Task: estimate the DFT (PBEsol) result for Ti2Al (Cmcm) (on the lattice of V2Al).
Answer: magnetic moment per atom 0.1 μB/atom

Task: estimate the DFT (PBEsol) result for Fe3CoPd2 (P4/mmm) (on the lattice of Fe3CoNi2).
Answer: magnetic moment per atom 1.4 μB/atom

Task: estimate the hybrid DFT (HSE06) result for Fe3GaSi2 (P6/mmm) (-1.6% biaxial strain in the (0001) plane).
Answer: magnetic moment per atom 0.0 μB/atom

Task: estimate the hybrid DFT (HSE06) result for Li3CeBi2 (P-3m1) (+0.75% biaxial strain in the (10-10) plane).
Answer: magnetic moment per atom 0.2 μB/atom

Q: What does LDA (VWN) give for NbAgCo4 (F-43m) (remark: doubtful)?
A: The magnetic moment per atom is 0.4 μB/atom.

Task: estimate the DFT (LDA) result for Pb2Fe2OS2F2 (I4/mmm).
Answer: magnetic moment per atom 0.9 μB/atom

Q: What does OFR2 give for In2MnZnF6 (Fm-3m) (+2% biaxial strain in the (110) plane)?
A: The magnetic moment per atom is 0.5 μB/atom.

Q: What does DFT (PBEsol) give for K2VCl3F (Immm) (remark: not the ground state)?
A: The magnetic moment per atom is 0.4 μB/atom.

Q: What does DFT (PBEsol) give for Au4MnCu (P2/m)?
A: The magnetic moment per atom is 0.7 μB/atom.

Q: What does PBEsol+SOC give for Mg2V2I3Br5 (Cm) (remark: not the ground state)?
A: The magnetic moment per atom is 0.5 μB/atom.

Q: What does TM give for beta-Co2As2O7 (C2/m) (at 10 GPa)?
A: The magnetic moment per atom is 0.5 μB/atom.

Task: estimate the DFT (LDA) result for Sc3CoIn2 (P4/mmm) (-1.2% biaxial strain in the (110) plane).
Answer: magnetic moment per atom 0.0 μB/atom

Q: What does DFT (PBEsol) give for Nb2Co3Pd (C2)?
A: The magnetic moment per atom is 0.4 μB/atom.

Q: What does r2SCAN+rVV10 give for CaInVF6 (P312) (-2.25% uniaxial strain along [0001])?
A: The magnetic moment per atom is 0.2 μB/atom.

When MnNi3 (Pm-3m) is measured, the saturation moment per atom is 1.02 μB (Cu3Au type (L1_2)).
Q: What does optB88-vdW give for L12 MnNi3 (Pm-3m)?
A: The magnetic moment per atom is 1.2 μB/atom.

Task: estimate the DFT (r2SCAN) result for VCo (Pm-3m).
Answer: magnetic moment per atom 1.0 μB/atom

Q: What does optPBE-vdW give for Ir2NiPt2 (R-3m)?
A: The magnetic moment per atom is 0.1 μB/atom.

Q: What does DFT (r2SCAN) give for SrEuAu2P2 (Imm2)?
A: The magnetic moment per atom is 1.2 μB/atom.

Task: estimate the DFT (LDA) result for SrRuO4F (C2/m).
Answer: magnetic moment per atom 0.1 μB/atom

Q: What does DFT (r2SCAN) give for MoCd4 (Im-3m) (on the lattice of MoIn4)?
A: The magnetic moment per atom is 0.5 μB/atom.

Task: estimate the DFT (PBEsol) result for Ir2Cu2Ni (R-3m).
Answer: magnetic moment per atom 0.0 μB/atom

Task: estimate the DFT (r2SCAN) result for MnHfO3 (R-3) (on the lattice of MnPtO3).
Answer: magnetic moment per atom 0.0 μB/atom

Measurements on unstrained MnGe (B20, P213) find a saturation moment per atom of 0.95 μB (in a saturating field, 5 K, approximate; field-induced technical saturation above about 13 T, helimagnet, magnetization curves).
Q: What does DFT (r2SCAN) give for MnGe (P6/mmm) (on the lattice of MnSn)?
A: The magnetic moment per atom is 1.7 μB/atom.

Q: What does hybrid DFT (HSE06) give for GdScO2 (R-3m) (at 4 GPa)?
A: The magnetic moment per atom is 1.8 μB/atom.

Q: What does hybrid DFT (HSE06) give for GdSiO (C2/m)?
A: The magnetic moment per atom is 0.0 μB/atom.

Q: What does rVV10 give for 2H-VTe2 (P6_3/mmc)?
A: The magnetic moment per atom is 0.3 μB/atom.

Task: estimate the N12-SX result for Cs2MoOBr5 (I4mm) (-3% biaxial strain in the (001) plane).
Answer: magnetic moment per atom 0.1 μB/atom

Task: estimate the LDA (VWN) result for Co2PdPt5 (I4/mmm) (-1.2% uniaxial strain along [001]).
Answer: magnetic moment per atom 0.7 μB/atom

Task: estimate the DFT (PBEsol) result for Nb4Rh4Bi3Sb (P-43m).
Answer: magnetic moment per atom 0.3 μB/atom

Q: What does DFT (r2SCAN) give for ZrTi3Pb2O4 (Amm2)?
A: The magnetic moment per atom is 0.3 μB/atom.

Task: estimate the hybrid DFT (HSE06) result for Fe2AgAl3 (P4/mmm).
Answer: magnetic moment per atom 0.2 μB/atom

Q: What does HSE03 give for VZrS3Te (P3m1)?
A: The magnetic moment per atom is 0.2 μB/atom.